DFT results

- the reaction Rh(acac)(CO)2* → Rh(CH3C(O)CHC(CH2)O)(CO)2* + H* on Rh(111) precovered with 15.9 Zn per nm², 1.57 nm² cell, acac: acetylacetonate: harmonic transition-state theory on optB88-vdW//rev-vdW-DF2 (remark: the same calculation in rev-vdW-DF2 missed its lab check on clean surfaces' barriers; may be too fast, as any rise to the separated fragments isn't counted) log10 of the forward rate coefficient in s⁻¹ at 200 °C -1.3, log10 of the forward rate coefficient in s⁻¹ at 300 °C 1.0, log10 of the forward rate coefficient in s⁻¹ at 400 °C 2.6, log10 of the reaction probability per gas-surface collision at 300 °C -7.5
- reaction Al(CH3CH(CH2)CH3)Cl* → AlCl* + CH3CH(CH2)CH3* on Al/Cu-terminated θ-CuAl2(101): harmonic transition-state theory on RPBE//rev-vdW-DF2 log10 of the forward rate coefficient in s⁻¹ at 200 °C 4.1, log10 of the forward rate coefficient in s⁻¹ at 300 °C 5.6, log10 of the forward rate coefficient in s⁻¹ at 400 °C 6.6, common logarithm of the rate constant of the back reaction in s⁻¹ per site, at 300 °C and unit coverages 4.7
- SiBr₂N(CH₃)₂(ads) → N(CH₃)₂(ads) + SiBr₂(ads) on C54-TiSi₂(131), Si/Ti-terminated, Miller indices referred to axes a < b < c: harmonic transition-state theory on r²SCAN+rVV10//rev-vdW-DF2 (remark: the same calculation in rev-vdW-DF2 missed its lab check on barriers; a bond is so stretched that an adsorbate may be little more than its pieces; only an estimate, as no saddle converged; a reactant or product has no intact minimum; further bonds break past the saddle) log10 of the forward rate coefficient in s⁻¹ at 200 °C 3.7, log10 of the forward rate coefficient in s⁻¹ at 300 °C 5.2, log10 of the forward rate coefficient in s⁻¹ at 400 °C 6.4
- AlH(CH₃)₂* → Al(CH₃)₂* + H* over Al/Ni-terminated NiAl(110) carrying 2.4 dmap/nm², 1.64 nm² cell, dmap: 1-dimethylamino-2-propoxide: harmonic transition-state theory on r²SCAN+rVV10//rev-vdW-DF2 (remark: the same calculation in rev-vdW-DF2 missed its lab check on clean surfaces' barriers; the layer rearranges into a higher form than its reference, and a lower one may exist; an adsorbed state may be short-lived; the layer has a lower arrangement that the search missed; only an estimate, as no saddle converged) log10 of the forward rate coefficient in s⁻¹ at 200 °C 13.0, log10 of the forward rate coefficient in s⁻¹ at 300 °C 13.0, log10 of the forward rate coefficient in s⁻¹ at 400 °C 12.9
- the reaction Al(CH3CH(CH2)CH3)(Me-amd)* → Al(Me-amd)* + CH3CH(CH2)CH3* on Al-terminated Ni2Al3(10-11), Me-amd: N,N'-dimethylacetamidinate: harmonic transition-state theory on optB88-vdW//rev-vdW-DF2 (remark: the same calculation in rev-vdW-DF2 missed its lab check on barriers) log10 of the forward rate coefficient in s⁻¹ at 200 °C -4.9, log10 of the forward rate coefficient in s⁻¹ at 300 °C -1.7, log10 of the forward rate coefficient in s⁻¹ at 400 °C 0.5, common logarithm of the rate constant of the back reaction in s⁻¹ per site, at 300 °C and unit coverages 0.3
- IrF₆(ads) → IrF₅(ads) + F(ads) on Ir(211) at a CH₃ precoverage of 6.4 nm⁻², slab area 1.09 × 10⁻¹⁴ cm² per cell: harmonic transition-state theory on RPBE//rev-vdW-DF2 (remark: may be too fast, as any rise to the separated fragments isn't counted) log10 of the forward rate coefficient in s⁻¹ at 200 °C 6.2, log10 of the forward rate coefficient in s⁻¹ at 300 °C 7.3, log10 of the forward rate coefficient in s⁻¹ at 400 °C 8.1, base-10 logarithm of the reaction probability per incident gas molecule at 300 °C, if not blocked by the layer -3.9
- reaction Al(C2H5)2(acac)* → Al(C2H5)(acac)* + C2H5* on Al/Cu-terminated η2-CuAl(001) (axes b < c < a), acac: acetylacetonate: harmonic transition-state theory on RPBE//rev-vdW-DF2 (remark: the saddle has no imaginary mode on a rigid slab) log10 of the forward rate coefficient in s⁻¹ at 200 °C 3.9, log10 of the forward rate coefficient in s⁻¹ at 300 °C 5.3, log10 of the forward rate coefficient in s⁻¹ at 400 °C 6.3, common logarithm of the rate constant of the back reaction in s⁻¹ per site, at 300 °C and unit coverages -1.7, log10 of the reaction probability per gas-surface collision at 300 °C -13.1
- the reaction MoH2Cp2* + H* → MoH2(Cp)* + CpH* on Mo(110) precovered with 4.6 H per nm², 1.75 nm² cell: harmonic transition-state theory on rev-vdW-DF2 (remark: this method missed its lab check on clean surfaces' barriers; an adsorbate's ring lies on the surface, and has nearly left its metal; the barrier may be too low, as DFT didn't follow the whole path; DFT didn't follow the whole path; may be too fast, as any rise to the separated fragments isn't counted) log10(kf/s⁻¹) at 200 °C, per site at unit coverages -0.5, log10(kf/s⁻¹) at 300 °C, per site at unit coverages 1.9
- reaction HI* → H* + I* on Ni/Si-terminated NiSi(111) precovered with 6.0 I per nm², slab area 1.16 × 10⁻¹⁴ cm² per cell: harmonic transition-state theory on r²SCAN+rVV10//rev-vdW-DF2 (remark: the same calculation in rev-vdW-DF2 missed its lab check on clean surfaces' barriers; an adsorbed state may be short-lived) log10 of the forward rate coefficient in s⁻¹ at 200 °C 5.0, log10 of the forward rate coefficient in s⁻¹ at 300 °C 6.3, log10 of the forward rate coefficient in s⁻¹ at 400 °C 7.2
- decomposition SiClN(CH₃)₂* → SiN(CH₃)₂* + Cl* over MnP-structured RhSi (011), Si termination, axes b < a < c: harmonic transition-state theory on rev-vdW-DF2 (remark: this method missed its lab check on barriers) log10 of the forward rate coefficient in s⁻¹ at 200 °C 6.5, log10 of the forward rate coefficient in s⁻¹ at 300 °C 7.6, log10 of the forward rate coefficient in s⁻¹ at 400 °C 8.4, common logarithm of the rate constant of the back reaction in s⁻¹ per site, at 300 °C and unit coverages 9.9
- decomposition of SiHBr₃* into SiHBr₂* and Br* over the Mo/Si-terminated (110) facet of MoSi₂ in its tetragonal phase: harmonic transition-state theory on rev-vdW-DF2 (remark: this method missed its lab check on barriers; it probably has a faster way to split; the saddle is mainly another motion than the bond's breaking; further bonds break past the saddle) log10 of the forward rate coefficient in s⁻¹ at 200 °C 10.3, log10 of the forward rate coefficient in s⁻¹ at 300 °C 10.8, log10 of the forward rate coefficient in s⁻¹ at 400 °C 11.1, common logarithm of the rate constant of the back reaction in s⁻¹ per site, at 300 °C and unit coverages 6.6, log10 of the reaction probability per gas-surface collision at 300 °C 0.0
- the reaction (CH3)2NNH2* → CH3N(CH2)NH2* + H* on Ru(0001) precovered with 1.9 (MeCp) per nm², 1.59 nm² cell: harmonic transition-state theory on rev-vdW-DF2 (remark: this method missed its lab check on clean surfaces' barriers; may be too fast, as any rise to the separated fragments isn't counted) log10 of the forward rate coefficient in s⁻¹ at 200 °C 7.9, log10 of the forward rate coefficient in s⁻¹ at 300 °C 8.7, log10 of the forward rate coefficient in s⁻¹ at 400 °C 9.3
- the reaction O2* → 2 O* on Si-terminated ZrSi2(021) (axes c < a < b): harmonic transition-state theory on r²SCAN+rVV10//rev-vdW-DF2 (remark: the same calculation in rev-vdW-DF2 missed its lab check on barriers; it probably has a faster way to split; the saddle is mainly another motion than the bond's breaking) log10 of the forward rate coefficient in s⁻¹ at 200 °C 11.6, log10 of the forward rate coefficient in s⁻¹ at 300 °C 11.8, log10 of the forward rate coefficient in s⁻¹ at 400 °C 11.9, common logarithm of the rate constant of the back reaction in s⁻¹ per site, at 300 °C and unit coverages -32.2, log10 of the reaction probability per gas-surface collision at 300 °C 0.0
- reaction Ni(CH2CHCH2)(Cp)* → Ni(CH2CCH2)(Cp)* + H* on Si-terminated NiSi2(111) precovered with 15.6 Ni per nm², slab area 1.15 × 10⁻¹⁴ cm² per cell: harmonic transition-state theory on rev-vdW-DF2 (remark: this method missed its lab check on clean surfaces' barriers; may be too fast, as any rise to the separated fragments isn't counted) log10 of the forward rate coefficient in s⁻¹ at 200 °C 2.2, log10 of the forward rate coefficient in s⁻¹ at 300 °C 4.1, log10 of the forward rate coefficient in s⁻¹ at 400 °C 5.4, log10 of the reaction probability per gas-surface collision at 300 °C 0.0
- the reaction Ta((CH3)3CNH2)(NH)* → Ta(NH)* + (CH3)3CNH2* on N-terminated ε-TaN(10-11): harmonic transition-state theory on optB88-vdW//rev-vdW-DF2 (remark: the same calculation in rev-vdW-DF2 missed its lab check on barriers) log10 of the forward rate coefficient in s⁻¹ at 200 °C 1.4, log10 of the forward rate coefficient in s⁻¹ at 300 °C 3.6, log10 of the forward rate coefficient in s⁻¹ at 400 °C 5.1, common logarithm of the rate constant of the back reaction in s⁻¹ per site, at 300 °C and unit coverages 1.5
- reaction PtCl₂(CO)₂* → PtCl(CO)₂* + Cl* on Si-terminated PtSi(011) (axes b < a < c) precovered with 15.8 Si per nm², slab area 1.58 × 10⁻¹⁴ cm² per cell: harmonic transition-state theory on rev-vdW-DF2 (remark: this method missed its lab check on clean surfaces' barriers; the surface itself rearranges; an adsorbed state may be short-lived; the barrier may be too high, as the path starts above the reactants' lowest state; the saddle has no imaginary mode on a rigid slab; the search may have missed a lower arrangement of the layer; the saddle is mainly another motion than the bond's breaking; may be too fast, as any rise to the separated fragments isn't counted) log10 of the forward rate coefficient in s⁻¹ at 200 °C 9.5, log10 of the forward rate coefficient in s⁻¹ at 300 °C 10.3, log10 of the forward rate coefficient in s⁻¹ at 400 °C 10.8
- elementary step Si₃H₈* → SiH₃SiHSiH₃* + H* on the Cl-precovered (8.9 per nm²) Si-terminated IrSi(011) surface, axes b < a < c, slab area 1.57 × 10⁻¹⁴ cm² per cell: harmonic transition-state theory on rev-vdW-DF2 (remark: this method missed its lab check on clean surfaces' barriers) log10 of the forward rate coefficient in s⁻¹ at 200 °C 3.2, log10 of the forward rate coefficient in s⁻¹ at 300 °C 4.4, log10 of the forward rate coefficient in s⁻¹ at 400 °C 5.2
- reaction Co(tmeda)(C2H4)Cl* → Co(tmeda)Cl* + C2H4* on Co(0001), tmeda: tetramethylethylenediamine: harmonic transition-state theory on r²SCAN+rVV10//rev-vdW-DF2 (remark: the same calculation in rev-vdW-DF2 missed its lab check on barriers; a bond is so stretched that an adsorbate may be little more than its pieces; its magnetic state may differ from rev-vdW-DF2's; only an estimate, as no saddle converged) log10 of the forward rate coefficient in s⁻¹ at 200 °C 13.0, log10 of the forward rate coefficient in s⁻¹ at 300 °C 12.9, log10 of the forward rate coefficient in s⁻¹ at 400 °C 12.8
- reaction Hf(CH3O)(MeCp)2(CH3)(NH3)* → Hf(CH3O)(MeCp)2(CH3)(NH2)* + H* on Hf/N-terminated HfN(100): harmonic transition-state theory on RPBE//rev-vdW-DF2 (remark: the barrier may be too low, as DFT didn't follow the whole path; the barrier may be far too high, as the path may not begin at the reactant's lowest pose) log10 of the forward rate coefficient in s⁻¹ at 200 °C 1.5, log10 of the forward rate coefficient in s⁻¹ at 300 °C 3.6, log10 of the forward rate coefficient in s⁻¹ at 400 °C 5.1, common logarithm of the rate constant of the back reaction in s⁻¹ per site, at 300 °C and unit coverages -7.3
- CCHCHCHCC* → CCHCHCHC* + C* on an Si-terminated (210) surface of TiSi, with the axis convention b < c < a: harmonic transition-state theory on r²SCAN+rVV10//rev-vdW-DF2 (remark: the same calculation in rev-vdW-DF2 missed its lab check on barriers) log10 of the forward rate coefficient in s⁻¹ at 200 °C -0.1, log10 of the forward rate coefficient in s⁻¹ at 300 °C 2.2, log10 of the forward rate coefficient in s⁻¹ at 400 °C 3.8
- the reaction Ta(CH3)3Cl2* → Ta(CH2)(CH3)2Cl2* + H* on Si-terminated TaSi2(10-12) precovered with 17.7 Ta per nm², 1.53 nm² cell: harmonic transition-state theory on optB88-vdW//rev-vdW-DF2 (remark: the same calculation in rev-vdW-DF2 missed its lab check on clean surfaces' barriers; the surface itself rearranges; it may split as it lands; the layer has a lower arrangement that the search missed; may be too fast, as any rise to the separated fragments isn't counted) log10 of the forward rate coefficient in s⁻¹ at 200 °C 10.0, log10 of the forward rate coefficient in s⁻¹ at 300 °C 10.8, log10 of the forward rate coefficient in s⁻¹ at 400 °C 11.4
- the reaction CH2CH* → C2H2* + H* on Al/Ru-terminated RuAl(110): harmonic transition-state theory on optB88-vdW//rev-vdW-DF2 (remark: the same calculation in rev-vdW-DF2 missed its lab check on barriers; the saddle is mainly another motion than the bond's breaking) log10 of the forward rate coefficient in s⁻¹ at 200 °C 8.2, log10 of the forward rate coefficient in s⁻¹ at 300 °C 9.0, log10 of the forward rate coefficient in s⁻¹ at 400 °C 9.6, common logarithm of the rate constant of the back reaction in s⁻¹ per site, at 300 °C and unit coverages 2.1
- dissociation of adsorbed WOCl₄ into WCl₄* and O* on Si-terminated WSi₂(112) (tetragonal phase) bearing 3.2 N(CH₃)₂ per nm², slab area 1.24 × 10⁻¹⁴ cm² per cell: harmonic transition-state theory on rev-vdW-DF2 (remark: this method missed its lab check on clean surfaces' barriers; the barrier may be far too high, as the path may not begin at the reactant's lowest pose; the surface itself rearranges; the path may rise further; only an estimate, as no saddle converged; may be too fast, as any rise to the separated fragments isn't counted) log10 of the forward rate coefficient in s⁻¹ at 200 °C -3.4, log10 of the forward rate coefficient in s⁻¹ at 300 °C -0.5, log10 of the forward rate coefficient in s⁻¹ at 400 °C 1.5
- reaction SiH3CH3* → CH3* + SiH3* on Si-terminated CoSi2(111) precovered with 1.3 iPr-amd per nm², 1.49 nm² cell, iPr-amd: N,N'-diisopropylacetamidinate: harmonic transition-state theory on optB88-vdW//rev-vdW-DF2 (remark: the same calculation in rev-vdW-DF2 missed its lab check on clean surfaces' barriers) log10 of the forward rate coefficient in s⁻¹ at 200 °C -9.8, log10 of the forward rate coefficient in s⁻¹ at 300 °C -6.3, log10 of the forward rate coefficient in s⁻¹ at 400 °C -3.8, common logarithm of the rate constant of the back reaction in s⁻¹ per site, at 300 °C and unit coverages -7.3, base-10 logarithm of the reaction probability per incident gas molecule at 300 °C, if not blocked by the layer -17.8